Calculated properties

r2SCAN predicts that brittle cleavage along a (100) sheet of Hf solutes occupying Cu lattice sites in Cu [Fm-3m] (3.92 Hf per nm² or 1 per 4 primitive cells of the plane, neutral cell, cut between atomic planes 1.79 Å apart) (remark: not checked against measurements) has a change in work of separation per Hf solute atom vs. the undoped crystal, without surface relaxation of 0.29 eV, a maximum traction under rigid separation of 23.8 GPa and a peak traction change Δσ_max/σ_max,0 relative to the pure crystal of 1.3 %.